Within a collision-limit estimate on r2SCAN-D4//PBE0-D3(BJ), the gas-phase reaction [MoCp(CO)3]2 → 2 MoCp(CO)3 (remark: not checked against measurements) is found to have a log10 of an upper bound on the high-pressure rate constant in s⁻¹ (200 °C) of 3.7, a log10 of an upper bound on the high-pressure rate constant in s⁻¹ (300 °C) of 6.8 and a log10 of an upper bound on the high-pressure rate constant in s⁻¹ (400 °C) of 9.0.
Within r2SCAN+rVV10, an isolated slab with 8 metal-atom layers built from bulk ferroelectric Pca21 Hf0.5Zr0.5O2 in the (101) orientation (polar axis c, Hf and Zr in alternate planes, at +3% biaxial strain, with 1 × (OH⁻ added on the positive face and H⁺ added on the negative face) per 39 Å² cell) (remark: not checked against measurements) is found to have a mean cation Bader charge in cation layer 7 (counted from the polarization's positive face) of 2.67 e and a mean cation Bader charge in cation layer 8 (counted from the polarization's positive face) of 2.59 e.
an isolated system of one neutral fluorine atom and one neutral potassium atom (lowest electronic state found) was studied in scalar-relativistic r2SCAN, where its highest occupied orbital energy (0.9 Å apart) equals -2.86 eV, its highest occupied orbital energy (1 Å apart) equals -2.79 eV, its highest occupied orbital energy (1.1 Å apart) equals -2.73 eV, its highest occupied orbital energy (1.2 Å apart) equals -2.83 eV, its highest occupied orbital energy (1.3 Å apart) equals -3.36 eV and its highest occupied orbital energy (1.4 Å apart) equals -4.11 eV.
Within ωB97M-V//r2SCAN+rVV10, (cyclopentadienyl)trimethoxohafnium adsorbed on a full inhibitor layer of bis(dimethylamino)dimethylsilane (bound by SiMe2(NMe2)2 + H* → SiC4H12N* + C2H7N; 2.1 per nm²) on amorphous SiO2 with 4.1×10¹⁴ OH/cm² (1.45 nm² cell) (remark: not checked against measurements; one patch of a glass that a learned potential made; the slab has a lower form) is found to have a molecular adsorption energy (negative if bound) of -0.92 eV.
the loss of one F ligand from Al(CH3CH(CH2)CH3)F2* to form Al(CH3CH(CH2)CH3)F* + F* on γ-TiAl(110) (Al-terminated) was studied in harmonic transition-state theory on optB88-vdW//rev-vdW-DF2 (remark: the same calculation in rev-vdW-DF2 missed its lab check on barriers), where its log10 of the forward rate constant in s⁻¹ (200 °C) equals 6.5, its log10 of the forward rate constant in s⁻¹ (300 °C) equals 7.7, its log10 of the forward rate constant in s⁻¹ (400 °C) equals 8.5, its log10 of the backward rate constant in s⁻¹ (300 °C, per site at unit coverages) equals 11.1 and its log10 of the reaction probability per collision from the gas (300 °C) equals 0.0.
Zr7As4 (space group C2/m) (r2SCAN structure, axes b < c < a) was studied in PBEsol + Boltzmann transport with a constant mean free path (remark: not checked against measurements), where its transverse orbital magnetoresistance Δρ/ρ (averaged over three axes, with field times mean free path at 100 T nm) equals 4.3 %, its transverse orbital magnetoresistance Δρ/ρ (averaged over three axes, with field times mean free path at 1000 T nm) equals 97 %, its longitudinal orbital magnetoresistance Δρ/ρ (averaged over three axes, with field times mean free path at 100 T nm) equals 2.3 % and its longitudinal orbital magnetoresistance Δρ/ρ (averaged over three axes, with field times mean free path at 1000 T nm) equals 38 %.
A Zn atom (bonded to 4 O; 3.89 Å from the defect) at an O vacancy (charge +2; the missing O was bonded to 1 In, 1 Ga and 2 Zn; nearest metals Zn at 1.7 Å, Zn at 2.1 Å, Ga at 2.3 Å, In at 2.7 Å and Zn at 3.1 Å) in amorphous In-Ga-Zn oxide (In:Ga:Zn = 1:1:4) was studied in HSE06 on r2SCAN geometries (remark: such values missed their lab check; a learned potential made the glass), where its quadrupole coupling C_Q of ⁶⁷Zn equals 24.1 MHz.
Within DFT-r2SCAN, interstitial Fe in beta-Si3N4 (space group P63/m) (net spin 2 μB at charge 0 and 3 μB at charge -1, in a metastable form at charge -1) (remark: such energies were too low in their lab check) is found to have a vertical photoionization energy (electron release from charge -1) of 2.27 eV and a vertical emission energy if radiative (hole capture at charge -1) of 2.72 eV.
MoO2Cl2 adsorbed on bare β-Ga2O3(010) (coverage 0.73 per nm², intact) was studied in RPBE-D3//r2SCAN+rVV10 (remark: not checked against measurements; the surface is metastable, as it has a lower form; at best metastable, as a reacted form is lower in r2SCAN+rVV10), where its adsorption energy (negative if bound) equals -2.39 eV.
Within r2SCAN ΔSCF on HSE06 geometries, an As atom (bonded to 4 Ga at 2.45 to 2.46 Å; 7.0 Å into the GaAs from the interface) in a stack of HfO2 on (110) GaAs (remark: atoms' shifts narrowly missed their lab check; one small model of the interface) is found to have a core-level As 3d binding-energy shift (relative to the mean line inside the GaAs) of 0.02 eV.
Within RPBE on rescaled rev-vdW-DF2 geometries, chlorine replacing one titanium atom 4.2 Å below the silicon-terminated (021) face of C49-TiSi2 (axes a < c < b, Cl relaxes off the site) (remark: the same calculation in rev-vdW-DF2 missed its lab check on pure metals; the real surface would probably be partly covered by its own adatoms) is found to have a substitution energy (Cl taken from gaseous HCl minus ½ H2, Ti returned to solid Ti) of 6.61 eV.
Within optB88-vdW//rev-vdW-DF2, AlHI adsorbed on the Al-terminated Al3Ta(110) surface (remark: the same calculation in rev-vdW-DF2 missed its lab check) is found to have a formation energy (against Al(s) and HI(g)) of -1.79 eV.
Within DFT-r2SCAN, a vacancy on the Al sublattice (VAl) in TiAl2 (space group Cmmm) (the 2d Al site, with the a axis shorter than b) is found to have a relaxation volume (216-site supercell) of -3.7 Å³ and a distance from the vacant site to the nearest Al atom of 2.72 Å.
interstitial Bi in amorphous Si3N4 (charge +2, Fermi level at mid-gap, mean over cells' lowest sites) was studied in HSE06 on r2SCAN geometries (remark: not checked against measurements; a learned potential made the glass; the guest binds to a flaw of the glass in some cells), where its solution energy (against a free Bi atom) equals 1.74 eV.
The etch step CH3F(g) → CH3 (on 3 Co) + F (on 3 Co) (CH3F breaking its C-F bond) on bare Co(0001) surface (0.84 nm² cell) was studied in RPBE//r2SCAN+rVV10 (remark: not checked against measurements), where its activation barrier (from the adsorbed state) equals 1.12 eV, its transition-state energy (relative to the separated reactants) equals 1.33 eV, its reverse barrier equals 1.89 eV and its overall barrier (largest rise from any state to a later one) equals 1.33 eV.
gaseous AlF(OH)2⁺ (doublet, cation of: fluorodihydroxoaluminium) was studied in ωB97X-D3(BJ), where its zero-point energy equals 0.775 eV, its lowest harmonic wavenumber equals 166 cm-1 and its highest harmonic wavenumber equals 3800 cm-1.
the addition of H⁺ and HCO3⁻ to [Zr(OH)4(H2O)2](aq) with loss of H2O to produce [Zr(CO3)(OH)2(H2O)3](aq) (ligand, in any protonation state: carbonate) was studied in PBE0-D3(BJ)/SMD//B3LYP-D4 with no outer waters and a literature proton hydration energy (remark: not checked against measurements, and ωB97M-V/SMD's mean absolute error on binding constants is 8.1 log units), where its log10 of the equilibrium constant at 25 °C equals 12.0.
Within r2SCAN ΔSCF on r2SCAN+rVV10 geometries, a C atom (bonded to 2 O, and to Co of the surface) of intact adsorbed CO2 on adsorbate-free (111) surface of CoSi2 with Si/Co/Si as its top three atomic layers (coverage 0.91 per nm²) (remark: not checked against measurements) is found to have a core-level C 1s binding-energy shift (relative to C bonded to 2 O in gaseous CO2, after adding the adsorbate-free surface's work function) of -5.72 eV, an initial-state part of the C 1s shift (relative to C bonded to 2 O in gaseous CO2, after adding the adsorbate-free surface's work function) of -0.03 eV and a final-state (screening) part of the C 1s shift (relative to C bonded to 2 O in gaseous CO2, after adding the adsorbate-free surface's work function) of -5.69 eV.
the reaction Rh(C2H4)2Cp(g) + 23/2 H2(g) → Rh(s) + 9 CH4(g) was studied in RPBE//rev-vdW-DF2 (remark: this method missed its lab check, putting depositions too far uphill), where its electronic reaction energy equals -11.36 eV, its reaction free energy with each gas at 1 bar (200 °C) equals -8.05 eV, its reaction free energy with each gas at 1 bar (300 °C) equals -7.71 eV and its reaction free energy with each gas at 1 bar (400 °C) equals -7.34 eV.
the reaction acac* + HI* → Hacac* + I* on Ir(111) (Hacac: acetylacetone (enol), acac: acetylacetonate) was studied in harmonic transition-state theory on rev-vdW-DF2 (remark: this method missed its lab check on barriers; the path may rise further; only an estimate, as no saddle converged), where its log10 of the forward rate constant in s⁻¹ (200 °C, per site at unit coverages) equals 5.9, its log10 of the forward rate constant in s⁻¹ (300 °C, per site at unit coverages) equals 7.1, its log10 of the forward rate constant in s⁻¹ (400 °C, per site at unit coverages) equals 7.9 and its log10 of the backward rate constant in s⁻¹ (300 °C, per site at unit coverages) equals -5.5.
tetragonal Hf0.5Zr0.5O2 in P42/nmc with La at 6.25% and Ce at 3.12% of the cation sites and O vacancies at 1.56% of the O sites for charge neutrality (stress-free, one quasi-random Zr15Hf14La2CeO63 cell) was studied in r2SCAN+rVV10, where its effective coordination number of Ce equals 6.9, its mean bond length of Ce equals 2.298 Å, its effective coordination number of O equals 3.4 and its mean bond length of O equals 2.163 Å.
oxygen vacancy in amorphous mixed In–Zn oxide, metal ratio In:Zn = 5:1 (174-atom sample no. 2, Fermi level at the conduction band minimum, against ½O2) was studied in HISS (remark: a learned potential made the glass; not checked against measurements), where its formation energy at the most stable site (charge +2) equals 2.47 eV and its formation energy at the most stable site (charge 0) equals 2.34 eV.
Within PBE0-D3(BJ)//ωB97X-D3(BJ), the reaction ZrHCl3(g) → ZrCl3(g) + H(g) (remark: not checked against measurements) is found to have a bond dissociation energy at 0 K of 2.80 eV.
Within r2SCAN+rVV10, the reaction Cl* + H* → HCl(g) (recombinative desorption; both atoms leave one Si atom) with both atoms from the first of two neighbouring top atoms that aren't dimerised (SiH-Cl and GeH-H) on otherwise H-terminated Si(001)-(2×1) (2.36 nm² cell) (remark: this method missed its lab check on barriers) is found to have an activation barrier of 2.68 eV and a reverse barrier (from the adsorbed products) of 0.60 eV.
Within LAK on r2SCAN geometries, a Ga atom (neighbours O at 1.83, 1.85, 1.89 and 1.90 Å; nearest metal Ga at 2.66 Å; 2.74 Å from the defect) at an O vacancy (charge +2; the missing O was bonded to 1 In, 2 Ga and 1 Zn; nearest metals In at 2.4 Å, Ga at 2.5 Å, Zn at 2.5 Å, Ga at 2.7 Å and Ga at 3.3 Å) in a-InGaZnO4 at a low density of 5.53 g/cm³ (remark: such values missed their lab check; a learned potential made the glass) is found to have a quadrupole coupling C_Q of ⁷¹Ga of -22.6 MHz and a field-gradient asymmetry η of 0.50.
Within CCSD(T)//PBE0-D3(BJ), the gas-phase reaction SnH3(iPr) → SnH4 + propene (remark: not checked against measurements) is found to have a reaction enthalpy at 298 K of 90.4 kJ/mol.
the gas-phase dissociative electron attachment e⁻ + Fe(PF3) → Fe + PF3⁻ was studied in B2GP-PLYP-D3(BJ)//ωB97X-D3(BJ) (remark: not checked against measurements; a ground state's spin is unsure), where its thermochemical threshold energy at 0 K equals 0.43 eV.
Within r2SCAN ΔSCF on r2SCAN+rVV10 geometries, an O atom (in C8H10O2Ru; bonded to C, and to Ru of the surface; one of 2 alike) of reacted tricarbonyl(2,3-dimethylbutadiene)ruthenium (split into C8H10O2Ru (on Al and Ru) and CO (on Ru)) on bare, unpassivated (110) RuAl (coverage 1.00 per nm²) (remark: its lab check passed, but had no case like this; other products may be lower) is found to have a core-level O 1s binding energy (from the Fermi level, calibrated to one measured line) of 530.71 eV.
Within r2SCAN+rVV10, F-substituted GaN(0001) (5.7 OH replaced per nm², top Ga initially 75% OH-capped and 25% H2O-capped) (1.05 nm² cell) (remark: the polar slab has an unscreened field; the starting surface has a lower form) is found to have a mean Bader charge (added F bonded to 1 Ga) of -0.76 e and a mean F-Ga bond length (added F bonded to 1 Ga) of 1.786 Å.
Within transition-state theory on r2SCAN+rVV10, the reaction O-H* + Ru(EtCp)2 → O-Ru(EtCp)* + EtCpH (Ru(EtCp)2 = bis(ethylcyclopentadienyl)ruthenium) on amorphous TiO2 with 4.1×10¹⁴ OH/cm² (1.46 nm² cell, gas at 10 Pa) (remark: this method missed its lab check on sticking probabilities; one patch of a glass that a learned potential made) is found to have a Arrhenius activation energy of the reaction from the adsorbed state (250 °C) of 1.64 eV, a log10 of the prefactor of the reaction from the adsorbed state in s⁻¹ (250 °C) of 12.0, a log10 of the rate constant of the reaction from the adsorbed state in s⁻¹ (250 °C) of -3.8, a log10 of the reverse rate constant in s⁻¹ (250 °C) of 6.9 and a log10 of the reaction probability per collision (250 °C) of -11.3.
The reaction Mo(cht)(CO)3 → Mo(cht)(CO)3* (between the inhibitors; Mo(cht)(CO)3 = tricarbonyl(cycloheptatriene)molybdenum) at a full inhibitor layer of ethanol (bound by EtOH → C2H5O* + ½ H2; 5.9 per nm²), less one molecule per cell, on bare Mo(110) surface (1.54 nm² cell, gas at 10 Pa) was studied in transition-state theory on optB88-vdW//r2SCAN+rVV10 (remark: not checked against measurements; from a constrained structure, not a true saddle; the inhibitors move aside, over an unknown barrier; the reference layer relaxed to a lower form; the top may be a constrained point on the way into the layer; with estimated vibrations), where its Arrhenius activation energy of the reaction from the adsorbed state (250 °C) equals 1.14 eV, its log10 of the rate constant of the reaction from the adsorbed state in s⁻¹ (250 °C) equals -0.9, its log10 of the reverse rate constant in s⁻¹ (250 °C) equals -26.1 and its log10 of the reaction probability per collision (250 °C) equals -13.1.
Within PBE0-D3(BJ)//ωB97X-D3(BJ), gaseous Mn(MeCp)(CO)2 (name: dicarbonyl(methylcyclopentadienyl)manganese) (remark: a ground state's spin is unsure) is found to have an adiabatic ionization energy of 6.62 eV.